Simulation summary

Compound; Symmetry; System; Method; Remark; Result
CrLi2F6(100) surface; P4_2/mnm; 6.9 Å thick film; PBEsol; -; largest single-site spin moment (m_max) 1.621 μB
AlGa3N4(010) surface; C2/m; 7.5 Å thick film; PBE; -; surface energy per unit area 2.00 J/m2
boron nitride; P-6m2; -; GLLB-SC; doubtful; hole effective mass (harmonic mean over directions) 1.523 m_e
NiO8Cl2; R-3; isolated sheet, 2 monolayers; LDA+U; -; ionization potential (IP) 8.70 eV